With DFT (r2SCAN), we obtain for Sc-doped wurtzite Zn₀.₆₇Mg₀.₃₃O with Sc on 4.17% of cation sites and charge-compensating vacancies on 2.08% of cation sites (zero pressure, one Zn₂₉Mg₁₆Sc₂O₄₈ SQS) (remark: not checked against measurements) a longitudinal bulk acoustic wave velocity along the c axis, open circuit of 6.51 km/s.
Calculations on substitutional Be on the Al site in aluminum antimonide (defect charge -1, concentration 1e20 cm⁻³, carrier-phonon scattering not included) with PBEsol (partly with r²SCAN force constants) + T-matrix and Boltzmann transport (remark: the same calculation in r2SCAN missed its lab check on dopants that give free carriers; the defect's scattering is probably a little low) yield a lattice thermal conductivity κ_L at 300 K for a boundary mean free path of 20 nm of 4.40 W/(m K), a lattice thermal conductivity κ_L at 300 K for a boundary mean free path of 100 nm of 10.0 W/(m K) and a lattice thermal conductivity κ_L at 300 K for a boundary mean free path of 1000 nm of 20.9 W/(m K).
Calculations on the gas-phase reaction Zn(C2H5)Cl → ZnHCl + C2H4 with optB88-vdW//PBE0-D3(BJ) (remark: the same calculation in ωB97M-V missed its lab check on main-group barriers) yield an enthalpy barrier at 298 K for one step of 210.8 kJ mol⁻¹.
Calculations on Te-doped tetragonal Hf₀.₅Zr₀.₅O₂ (P42/nmc) with 12.5% of the cation sites substituted (zero pressure, one Hf₁₄Zr₁₄Te₄O₆₄ SQS) with r²SCAN+rVV10 (remark: the tetragonal cell is distorted, and is tetragonal only on average; the cell is held, and may deform if free) yield an average Born effective charge of Te of 5.35 e, an average Born effective charge of Hf of 5.31 e, an average Born effective charge of Zr of 5.39 e and an average Born effective charge of O of -2.68 e.
Calculations on tetrakis(dimethylamido)molybdenum adsorbed on a full inhibitor layer of acetylacetone (enol) (bound by Hacac + NH2* → C5H7O2* + NH3; 3.4 per nm²) on a-Si₃N₄ surface bearing 4.3 NH₂ groups and 4.3 NH groups per nm² (1.16 nm² supercell, gas pressure 10 Pa) with transition-state theory on rev-vdW-DF2//r²SCAN+rVV10 (remark: not checked against measurements; one patch of a glass that a learned potential made; the slab has a lower form; with estimated vibrations) yield a log10 θ_eq of the intact molecule at 250 °C, neglecting reactions of -7.5.
Calculations on the reaction SiHCl(g) + H* → SiH2Cl* (insertion in a surface bond) at a surface Si atom that is rebonded to a step on H-covered Si(001)-2×1 with rebonded SB steps (4.73 nm² cell) with r²SCAN+rVV10 (remark: other bonds change too; the product isn't quite the equation's) yield a ZPE contribution to the overall reaction energy, from the separated reactants to the product of 0.06 eV.
Calculations on the aqueous cleavage of the Si-N bond of Si(NH2)2(OH)-N(SiH3)2 (a cluster model of silicon nitride) by F⁻ (3 further explicit waters, etchant at 1 mol/L, associative path) with r²SCAN-D4/SMD//B3LYP-D4 (remark: this method missed its lab check; the change with temperature is unreliable; ωB97M-V's Si-N barriers are far below those from measured etch rates) yield a log10 of the per-bond transition state theory rate in s⁻¹ at 80 °C in 1 M etchant of 0.1.
With r²SCAN-D4//ωB97X-D3(BJ), we obtain for the gas-phase dissociative ionization e⁻ + AlCl2(Me-amd) → AlCl(Me-amd)⁺ + Cl + 2 e⁻ (Me-amd: N,N'-dimethylacetamidinato) (remark: not checked against measurements) a thermochemical threshold at 0 K of 10.91 eV.
With DD-PBE0 on HSE06 geometries, we obtain for the complex formed by an interstitial F atom and an interstitial H atom in monoclinic hafnium oxide (charge -1, spin 1/2, about C1 symmetry, nucleus: H with 1 O at 0.97 Å and 1 Hf at 2.42 Å, part of the defect, 2.42 Å from the atom with the most spin) (remark: this charge is never the stable one) a ¹H isotropic hyperfine coupling constant of 10.6 MHz, a ¹H anisotropic hyperfine constant b (A∥ = a + 2b) of 1.94 MHz and a local spin population from Voronoi analysis of 0.013 electrons.
With r²SCAN+rVV10, we obtain for wurtzite AlN with Y on 50% of the cation sites (stress-free, one quasi-random Al24Y24N48 cell, lowest unconstrained path found for polarization reversal in 48 formula units) a V_TS per cation of 27.67 Å³, a c/a ratio at the transition state of 1.441 and a calculated E_g (at the transition state) of 2.4 eV.
With LC-ωPBE-D3(BJ)/SMD//B3LYP-D4, we obtain for Si–Si scission by HF(aq) at Si(OH)F-Si in a Si(100) cluster model (edge site, H-terminated Si10 cage) (associative pathway, 3 additional explicit waters, etchant concentration 1 mol/L) (remark: this method missed its lab check) a free energy of the pre-reaction complex with respect to the isolated reactants at 25 °C of 14.9 kJ mol⁻¹, a Gibbs free energy of the first transition state (Si-F bond formation and 2 H transfers) relative to the separated reactants at 25 °C of 40.1 kJ mol⁻¹, a ΔG of the first intermediate (adduct) vs. separated reactants at 25 °C of 26.6 kJ mol⁻¹, a free energy of the second transition state (Si–Si bond breaking) with respect to the isolated reactants at 25 °C of 72.6 kJ mol⁻¹, a free energy of intermediate 2, with the bond cleaved and a new group on the centre, relative to the isolated reactants at 25 °C of 64.7 kJ mol⁻¹ and a product-complex free energy at 25 °C, referenced to the free reactants of -68.0 kJ mol⁻¹.
With transition-state theory on HSE06-D3(BJ)//r²SCAN+rVV10, we obtain for tetrakis(dimethylamido)hafnium adsorbed on a full inhibitor layer of butanethiol (bound by BuSH + OH* → C4H9S* + H2O; 4.1 per nm²), less one molecule per cell, on amorphous MoO₃ with 4.1 OH/nm² (model of the native oxide on Mo) (in-plane cell area 1.46 nm²) (remark: not checked against measurements; one patch of a glass that a learned potential made; with estimated vibrations) an Arrhenius E_des for intact molecular desorption at 250 °C of 0.66 eV, a log10 of the first-order rate constant for molecular desorption in s⁻¹ at 150 °C of 11.2 and a log10 of the first-order rate constant for molecular desorption in s⁻¹ at 250 °C of 12.7.
Calculations on polar orthorhombic (Pca21) ZrO2 with Ti on 18.8% of the cation sites (stress-free, one quasi-random Zr26Ti6O64 cell, uniform polarization reversal through the tetragonal structure) with HSE06 on r²SCAN+rVV10 geometries (remark: not checked against measurements) yield an energy barrier to polarisation reversal, ΔE_b of 26.4 meV per formula unit.
Calculations on the reaction [CH3O3S]* + Ru(EtCp)2 → EtCp* + [CH3O3S]Ru(EtCp) (Ru(EtCp)2 = bis(ethylcyclopentadienyl)ruthenium) at a full inhibitor layer of methanesulfonic acid (bound by MeSO3H → CH3SO3* + ½ H2; 5.4 per nm²) on bare Cu(111) (1.48 nm² cell, gas at 10 Pa) with transition-state theory on rev-vdW-DF2//r²SCAN+rVV10 (remark: not checked against measurements; a higher saddle may lie on the way; a surface atom is drawn up, over an unknown barrier; an inhibitor lifts off the surface, over an unknown barrier; from a constrained structure, not a true saddle; the reference layer relaxed to a lower form; the true top may be higher; with estimated vibrations) yield a log10(net TOF / s⁻¹) at 150 °C, without competing reactions of -37.8, a log10(net TOF / s⁻¹) at 250 °C, without competing reactions of -30.7 and a log10(net TOF / s⁻¹) at 350 °C, without competing reactions of -25.8.
With B2GP-PLYP-D3(BJ)//ωB97X-D3(BJ), we obtain for the reaction AlH₂(CH=CH2)(g) + e⁻ → AlH₂(g) + C₂H₃⁻(g) (remark: not checked against measurements) a thermochemical threshold at 0 K of 3.28 eV.
Calculations on MoF6 adsorbed on Mo(110) precovered with 10.7 Si per nm² (1.12 nm² cell) with RPBE//rev-vdW-DF2 (remark: the same calculation in rev-vdW-DF2 missed its lab check on clean surfaces; the surface itself rearranges) yield an E_ads (negative if bound) of -1.24 eV and an adsorption energy relative to that on the clean surface (positive = destabilized) of 0.22 eV.
With r²SCAN with HSE06 band edges, we obtain for an interstitial C atom in rutile tin dioxide (dopant-favourable growth limit, μ_C − μ_C(elemental) = 0 eV) (remark: a lower state may be missing; an unsure finite-size correction; not checked against measurements) a formation energy at the VBM for charge state +4 of -4.80 eV and a defect formation energy with E_F halfway between the VBM and CBM of 0.90 eV.
With r²SCAN with HSE06 band edges, we obtain for interstitial Na in rhombohedral LaAlO3 (space group R-3c) (in the growth that favours it most, with chemical potentials relative to the elements of 0 eV for Na) (remark: a lower state may be missing; not checked against measurements) a formation energy at the VBM for charge state +1 of 1.74 eV and a defect formation energy with E_F halfway between the VBM and CBM of 4.40 eV.
With ωB97M-V/SMD//B3LYP-D4, we obtain for the second transition state in the aqueous cleavage of the Si-N bond of Si(OSiH3)2(NH2)-NHSiH3 (a cluster model of silicon oxynitride) by HF with H3O⁺ (3 further explicit waters, etchant at 1 mol/L, its parts already together, associative path; at this point: H transfer) a WBI of the Si–N bond to the leaving group of 0.63, an intrinsic atomic orbital (IAO) charge on the Si center of 1.86 e and an IAO atomic charge on the departing N atom of -1.06 e.
With LAK on r²SCAN geometries, we obtain for an O atom (neighbours Ga at 1.86 Å (which has 4 O), Ga at 1.91 Å (3 O), Ga at 1.92 Å (4 O); 3.04 Å from the defect) at an O vacancy (charge +1; the missing O was bonded to 1 Ga and 3 Zn; nearest metals Ga at 1.8 Å, Zn at 2.1 Å, Zn at 2.7 Å, Ga at 2.8 Å and Zn at 3.1 Å) in amorphous Ga-Zn-O with Ga:Zn = 1:1 (remark: a learned potential made the glass; this form is never the stable one in HSE06) an atomic s spin population ρ_s in the PAW sphere of 0.007 electrons and a spin-up minus spin-down p occupancy of the atom's PAW sphere of 0.040 electrons.
With hybrid DFT (HSE06), we obtain for vacant O site near the boundary between non-crystalline Hf₀.₅Zr₀.₅O₂ and non-crystalline SiO₂ (interface 1, depth 5.6 Å into a-Hf₀.₅Zr₀.₅O₂, 3 zirconium neighbors) (remark: one site in one model) a net spin polarization N↑ − N↓ in charge state -2 of 0.00 μB and a shortest Zr–Zr internuclear distance across the vacancy with defect charge q = -2 of 2.86 Å.
With PBE0-D3(BJ)//ωB97X-D3(BJ), we obtain for dissociative electron attachment to gas-phase MoO₂(OH) yielding MoO(OH)⁻ + O (remark: not checked against measurements) a thermochemical threshold at 0 K of 5.28 eV.
With PW6B95-D3(BJ)//ωB97X-D3(BJ), we obtain for the gas-phase reaction Mo(MeCp)(CO)2(NO) + Si(OH)4 → Mo(OSi(OH)3)(CO)2(NO) + MeCpH (second reactant: a molecular model of a silanol, in a model with no Si-H; surface modeled: silica; MeCpH: 1-methylcyclopentadiene) (remark: not checked against measurements; the saddle lies below the separated products; another of the model's groups binds in the highest saddle, which may lie too low; part of the path wasn't followed, so the barrier may be higher) a singlet TS enthalpy relative to isolated reactants (T = 298 K) of 108.1 kJ mol⁻¹.
With DFT (r2SCAN), we obtain for V_O in a-In-Ga-Zn-O (In:Ga:Zn = 1:2:1) (171-atom model no. 8, E_F = E_CBM, chemical potential from ½O₂) (remark: a learned potential made the glass; not checked against measurements; corrected for the glass's own relaxation) a min. E_f over sites (charge state +2) of 2.46 eV.